Simulation summary

Formula & Case & Method & Remark & Isotropic part of the hyperfine interaction with cadmium-111 [MHz] & Anisotropic ¹¹¹Cd hyperfine coupling constant b (A∥ = a + 2b) [MHz] \\
\hline
hexagonal GaN & (In_Ga–Cd_Ga) defect complex, charge +1, spin 1, about C1 symmetry, nucleus: Cd with 4 N at 2.11 to 2.20 Å, part of the defect, 2.19 Å from the atom with the most spin & PBEsol on HSE06 geometries & the isotropic part lacks core polarization & 120 & 9.54 \\